Computed values

We ran LAK on r2SCAN+rVV10 geometries on V-doped 2H-MoTe₂ (P63/mmc) with 2% of Mo sites substituted (2.6×10²⁰ cm⁻³) (bulk layered structure, periodically repeated neutral impurities, r2SCAN+rVV10 lattice of the pure host, spin-orbit coupling not included) (remark: the same calculation in HSE06 missed its lab check) and found that its theoretical change in E_g with doping (host-like valence edge to host-like conduction edge) is -0.030 eV.